First-principles data

crystal & case & method & remark & shortest Al–Ru bond length [Å] & longest Al–Ru bond length [Å] & minimum bond distance r$_{min}$(Al–Al) [Å] & largest bond length d(Al–Al) [Å] & Al–Ti bond length to the adsorbate [Å] \\
\hline
clean (110)-oriented RuAl surface & surface Al atom (bonded to 6 Ru and 3 Al, and to Ti of the adsorbate; 0.1 Å below the adsorbate-free surface's top heavy atom; one of 2 alike) beside reacted TiBr4 (split into Br3Ti (on Al and Ru) and Br (on Ru)), surface concentration Γ = 1.00 nm⁻² & r2SCAN+rVV10 & other products may be lower & 2.50 & 2.62 & 2.89 & 2.97 & 3.13 \\